DFT results

| formula | symmetry | case | functional | remark | result |
|---|---|---|---|---|---|
| MoSi2 | I4/mmm | freestanding 0.68 nm thick membrane with (110) surface orientation, made, 3-atomic-layer slab, ordered Cl adsorption on the top side at a coverage of 5.6 × 10¹⁴ atoms/cm², conduction along [1-1-1] at 300 K | DFT (r2SCAN) | not checked against measurements | Sharvin conductance per width GSh/W at a Fermi-level offset of -0.2 eV 3.66 G₀/nm; Sharvin conductance per width GSh/W at a Fermi-level offset of -0.1 eV 4.90 G₀/nm; Sharvin conductance per width GSh/W at a Fermi-level offset of +0.1 eV 4.46 G₀/nm; Sharvin conductance per width GSh/W at a Fermi-level offset of +0.2 eV 3.89 G₀/nm |
| Ir | Fm-3m | freestanding 0.68 nm thick membrane with (110) surface orientation, made, 5-atomic-layer slab, ordered O adsorption on the top side at a coverage of 9.5 × 10¹⁴ atoms/cm², conduction along [001] at 300 K | RPBE on rescaled r²SCAN geometries | not checked against measurements | Sharvin conductance per width GSh/W at a Fermi-level offset of -0.2 eV 9.35 G₀/nm; Sharvin conductance per width GSh/W at a Fermi-level offset of -0.1 eV 7.27 G₀/nm; Sharvin conductance per width GSh/W at a Fermi-level offset of +0.1 eV 8.12 G₀/nm; Sharvin conductance per width GSh/W at a Fermi-level offset of +0.2 eV 11.3 G₀/nm |
| NiSi2 | Fm-3m | freestanding 1.55 nm thick membrane with (111) surface orientation, made, slab of 15 atomic planes cleaved to leave Si 0.78 Å above the underlying Ni plane on each face, conduction along [1-21] at 300 K | DFT (r2SCAN) | not checked against measurements | ballistic electrical conductance per unit transverse length 9.85 G₀/nm; conductance per unit cross-section in the ballistic limit 0.491 ×10¹⁵ S/m²; conductance per unit cross section relative to bulk in the ballistic limit 0.859; conductivity ratio σ/σ_bulk assuming equal, constant relaxation times 0.808 |
| NiAl | Pm-3m | free-standing 1.07 nm thick (111) film, 13 atomic layers, both faces Al-terminated, with 7.1 F atoms/nm² adsorbed in an ordered layer on the top face, 300 K, current along [1-21] | DFT (r2SCAN) | not checked against measurements | ballistic electrical conductance per unit transverse length 9.09 G₀/nm; conductance per unit cross-section in the ballistic limit 0.656 ×10¹⁵ S/m²; conductance per unit cross section relative to bulk in the ballistic limit 0.627; conductivity ratio σ/σ_bulk assuming equal, constant relaxation times 0.510; ballistic conductance normalized to the clean-film value in the same crystallographic direction 0.967 |
| TiSi2 | Fddd | free-standing 1.7 nm thick (001) film, with a the shortest axis and c the longest, 8 atomic layers, 300 K, current along [100] | RPBE on rescaled r²SCAN geometries | not checked against measurements | Sharvin conductance per width GSh/W at a Fermi-level offset of -0.2 eV 11.5 G₀/nm; Sharvin conductance per width GSh/W at a Fermi-level offset of -0.1 eV 11.4 G₀/nm; Sharvin conductance per width GSh/W at a Fermi-level offset of +0.1 eV 12.9 G₀/nm; Sharvin conductance per width GSh/W at a Fermi-level offset of +0.2 eV 14.3 G₀/nm |
| RuAl | Pm-3m | freestanding 2.95 nm thick membrane with (110) surface orientation, made, 14-atomic-layer slab, ordered F adsorption on the top side at a coverage of 7.9 × 10¹⁴ atoms/cm², conduction along [001] at 300 K | DFT (r2SCAN) | not checked against measurements; magnetic here, unlike the bulk, perhaps spuriously; functionals differ widely on its moments | ballistic electrical conductance per unit transverse length 43.8 G₀/nm; conductance per unit cross-section in the ballistic limit 1.15 ×10¹⁵ S/m²; conductance per unit cross section relative to bulk in the ballistic limit 0.907; conductivity ratio σ/σ_bulk assuming equal, constant relaxation times 0.767; percentage of ballistic conductance carried by majority-spin electrons 50 %; ballistic conductance normalized to the clean-film value in the same crystallographic direction 0.974 |
| TaP | I41md | freestanding 1.16 nm thick membrane with (100) surface orientation, made, conduction along [001] at 300 K, 7 atomic planes thick | PBEsol on rescaled r²SCAN geometries | not checked against measurements | ballistic electrical conductance per unit transverse length 2.00 G₀/nm; conductance per unit cross-section in the ballistic limit 0.134 ×10¹⁵ S/m²; conductance per unit cross section relative to bulk in the ballistic limit 5.55; conductivity ratio σ/σ_bulk assuming equal, constant relaxation times 3.17; percentage of ballistic conductance carried by majority-spin electrons 56 % |
| Cu | Fm-3m | free-standing 1.45 nm thick (111) film, 7 atomic layers, 300 K, current along [1-21] | DFT (r2SCAN) | not checked against measurements | Sharvin conductance per width GSh/W at a Fermi-level offset of -0.2 eV 20.3 G₀/nm; Sharvin conductance per width GSh/W at a Fermi-level offset of -0.1 eV 20.7 G₀/nm; Sharvin conductance per width GSh/W at a Fermi-level offset of +0.1 eV 21.1 G₀/nm; Sharvin conductance per width GSh/W at a Fermi-level offset of +0.2 eV 21.0 G₀/nm |
| CoAl | Pm-3m | freestanding 1.27 nm thick membrane with (100) surface orientation, made, 9 atomic layers, Al-terminated on both sides, T = 300 K, transport along [011] | r²SCAN on rescaled PBEsol geometries | not checked against measurements | ballistic electrical conductance per unit transverse length 9.64 G₀/nm; conductance per unit cross-section in the ballistic limit 0.588 ×10¹⁵ S/m²; conductance per unit cross section relative to bulk in the ballistic limit 1.55; conductivity ratio σ/σ_bulk assuming equal, constant relaxation times 1.60; percentage of ballistic conductance carried by majority-spin electrons 72 % |
| Pt | Fm-3m | freestanding 4.07 nm thick membrane with (111) surface orientation, made, conduction along [10-1] at 300 K, 18 atomic planes thick | r²SCAN on rescaled PBEsol geometries | not checked against measurements | Sharvin conductance per width GSh/W at a Fermi-level offset of -0.2 eV 97.1 G₀/nm; Sharvin conductance per width GSh/W at a Fermi-level offset of -0.1 eV 99.4 G₀/nm; Sharvin conductance per width GSh/W at a Fermi-level offset of +0.1 eV 80.2 G₀/nm; Sharvin conductance per width GSh/W at a Fermi-level offset of +0.2 eV 68.7 G₀/nm |
| Ru | P63/mmc | free-standing 0.47 nm thick (10-10) film, 4 atomic layers, both faces Ru-terminated and cut 0.78 Å above the next layer, 300 K, current along [0001] | DFT (r2SCAN) | not checked against measurements | Sharvin conductance per width GSh/W at a Fermi-level offset of -0.2 eV 10.7 G₀/nm; Sharvin conductance per width GSh/W at a Fermi-level offset of -0.1 eV 10.5 G₀/nm; Sharvin conductance per width GSh/W at a Fermi-level offset of +0.1 eV 12.1 G₀/nm; Sharvin conductance per width GSh/W at a Fermi-level offset of +0.2 eV 10.0 G₀/nm |
| MoP | P-6m2 | freestanding 1.68 nm thick membrane with (10-10) surface orientation, made, asymmetric slab of 12 atomic layers, P-terminated top surface, T = 300 K, transport along [1-210] | RPBE on rescaled r²SCAN geometries | not checked against measurements | Sharvin conductance per width GSh/W at a Fermi-level offset of -0.2 eV 11.8 G₀/nm; Sharvin conductance per width GSh/W at a Fermi-level offset of -0.1 eV 12.1 G₀/nm; Sharvin conductance per width GSh/W at a Fermi-level offset of +0.1 eV 11.7 G₀/nm; Sharvin conductance per width GSh/W at a Fermi-level offset of +0.2 eV 11.4 G₀/nm |
| CoSi2 | Fm-3m | free-standing 1.23 nm thick (111) film, 12 atomic layers, both faces Si-terminated and cut 0.77 Å above the next Co layer, with 8.2 O atoms/nm² adsorbed in an ordered layer on the top face, 300 K, current along [1-21] | PBEsol on rescaled r²SCAN geometries | not checked against measurements | ballistic electrical conductance per unit transverse length 11.1 G₀/nm; conductance per unit cross-section in the ballistic limit 0.699 ×10¹⁵ S/m²; conductance per unit cross section relative to bulk in the ballistic limit 0.854; conductivity ratio σ/σ_bulk assuming equal, constant relaxation times 0.580; ballistic conductance normalized to the clean-film value in the same crystallographic direction 0.818 |
| Mo | Im-3m | free-standing 0.67 nm thick (110) film, 3 atomic layers, with 7.1 F atoms/nm² adsorbed in an ordered layer on the top face, 300 K, current along [001] | DFT (r2SCAN) | not checked against measurements | ballistic electrical conductance per unit transverse length 9.25 G₀/nm; conductance per unit cross-section in the ballistic limit 1.07 ×10¹⁵ S/m²; conductance per unit cross section relative to bulk in the ballistic limit 0.870; conductivity ratio σ/σ_bulk assuming equal, constant relaxation times 0.679; ballistic conductance normalized to the clean-film value in the same crystallographic direction 0.722 |
| NiSi | Pnma | freestanding 1.79 nm thick membrane with (100) surface orientation, made, slab of 28 atomic planes cleaved to leave Si 0.87 Å above the underlying Ni plane on each face, conduction along [010] at 300 K | DFT (r2SCAN) | not checked against measurements | ballistic electrical conductance per unit transverse length 12.7 G₀/nm; conductance per unit cross-section in the ballistic limit 0.548 ×10¹⁵ S/m²; conductance per unit cross section relative to bulk in the ballistic limit 0.967; conductivity ratio σ/σ_bulk assuming equal, constant relaxation times 0.582 |
| NbAs | I41md | freestanding 1.18 nm thick membrane with (001) surface orientation, made, at 300 K, transport along the less conducting in-plane <100> axis, 8 atomic planes, top and bottom surfaces differ, upper one terminated by Nb | PBEsol on rescaled r²SCAN geometries | not checked against measurements | Sharvin conductance per width GSh/W at a Fermi-level offset of -0.2 eV 7.18 G₀/nm; Sharvin conductance per width GSh/W at a Fermi-level offset of -0.1 eV 6.30 G₀/nm; Sharvin conductance per width GSh/W at a Fermi-level offset of +0.1 eV 4.91 G₀/nm; Sharvin conductance per width GSh/W at a Fermi-level offset of +0.2 eV 3.83 G₀/nm |
| Au | Fm-3m | freestanding 3.1 nm thick membrane with (100) surface orientation, made, conduction along [011] at 300 K, 15 atomic planes thick | PBEsol + non-self-consistent spin-orbit coupling on rescaled r²SCAN geometries | not checked against measurements | Sharvin conductance per width GSh/W at a Fermi-level offset of -0.2 eV 33.8 G₀/nm; Sharvin conductance per width GSh/W at a Fermi-level offset of -0.1 eV 34.1 G₀/nm; Sharvin conductance per width GSh/W at a Fermi-level offset of +0.1 eV 35.5 G₀/nm; Sharvin conductance per width GSh/W at a Fermi-level offset of +0.2 eV 36.4 G₀/nm |
| Ta | Im-3m | freestanding 1.87 nm thick membrane with (110) surface orientation, made, conduction along [001] at 300 K, 8 atomic planes thick | PBEsol + non-self-consistent spin-orbit coupling on rescaled r²SCAN geometries | not checked against measurements | ballistic electrical conductance per unit transverse length 40.6 G₀/nm; conductance per unit cross-section in the ballistic limit 1.70 ×10¹⁵ S/m²; conductance per unit cross section relative to bulk in the ballistic limit 0.910; conductivity ratio σ/σ_bulk assuming equal, constant relaxation times 0.817 |
| Rh | Fm-3m | freestanding 1.75 nm thick membrane with (110) surface orientation, made, conduction along [001] at 300 K, 13 atomic planes thick | PBEsol + non-self-consistent spin-orbit coupling on rescaled r²SCAN geometries | not checked against measurements; functionals differ widely on its moments | Sharvin conductance per width GSh/W at a Fermi-level offset of -0.2 eV 27.9 G₀/nm; Sharvin conductance per width GSh/W at a Fermi-level offset of -0.1 eV 29.2 G₀/nm; Sharvin conductance per width GSh/W at a Fermi-level offset of +0.1 eV 29.8 G₀/nm; Sharvin conductance per width GSh/W at a Fermi-level offset of +0.2 eV 34.2 G₀/nm |
| RhAl | Pm-3m | freestanding 0.21 nm thick membrane with (110) surface orientation, made, 1 ML, T = 300 K, I ∥ [1-10] | PBEsol on rescaled r²SCAN geometries | not checked against measurements | Sharvin conductance per width GSh/W at a Fermi-level offset of -0.2 eV 3.48 G₀/nm; Sharvin conductance per width GSh/W at a Fermi-level offset of -0.1 eV 3.48 G₀/nm; Sharvin conductance per width GSh/W at a Fermi-level offset of +0.1 eV 3.21 G₀/nm; Sharvin conductance per width GSh/W at a Fermi-level offset of +0.2 eV 3.12 G₀/nm |
| Ag | Fm-3m | freestanding 1.9 nm thick membrane with (111) surface orientation, made, conduction along [1-21] at 300 K, 8 atomic planes thick | PBEsol on rescaled r²SCAN geometries | not checked against measurements | Sharvin conductance per width GSh/W at a Fermi-level offset of -0.2 eV 20.2 G₀/nm; Sharvin conductance per width GSh/W at a Fermi-level offset of -0.1 eV 20.5 G₀/nm; Sharvin conductance per width GSh/W at a Fermi-level offset of +0.1 eV 21.1 G₀/nm; Sharvin conductance per width GSh/W at a Fermi-level offset of +0.2 eV 21.3 G₀/nm |
| IrAl | Pm-3m | free-standing 2.33 nm thick (110) film, 11 atomic layers, 300 K, current along [001] | PBEsol + non-self-consistent spin-orbit coupling on rescaled r²SCAN geometries | not checked against measurements | ballistic electrical conductance per unit transverse length 12.9 G₀/nm; conductance per unit cross-section in the ballistic limit 0.430 ×10¹⁵ S/m²; conductance per unit cross section relative to bulk in the ballistic limit 1.32; conductivity ratio σ/σ_bulk assuming equal, constant relaxation times 1.04 |
| WSi2 | I4/mmm | freestanding 1.17 nm thick membrane with (001) surface orientation, made, slab of 9 atomic planes cleaved to leave Si 1.29 Å above the underlying W plane on each face, conduction along [110] at 300 K | PBEsol on rescaled r²SCAN geometries | not checked against measurements | Sharvin conductance per width GSh/W at a Fermi-level offset of -0.2 eV 7.48 G₀/nm; Sharvin conductance per width GSh/W at a Fermi-level offset of -0.1 eV 5.67 G₀/nm; Sharvin conductance per width GSh/W at a Fermi-level offset of +0.1 eV 8.09 G₀/nm; Sharvin conductance per width GSh/W at a Fermi-level offset of +0.2 eV 8.99 G₀/nm |
| Al3Sc | Pm-3m | freestanding 1.02 nm thick membrane with (100) surface orientation, made, thickness 5 atomic layers, two Al-terminated surfaces, plus an ordered top-side H adlayer, areal density 6 at./nm², T = 300 K, I ∥ [010] | PBEsol on rescaled r²SCAN geometries | not checked against measurements | ballistic electrical conductance per unit transverse length 7.94 G₀/nm; conductance per unit cross-section in the ballistic limit 0.604 ×10¹⁵ S/m²; conductance per unit cross section relative to bulk in the ballistic limit 1.03; conductivity ratio σ/σ_bulk assuming equal, constant relaxation times 0.772; ballistic conductance normalized to the clean-film value in the same crystallographic direction 1.15 |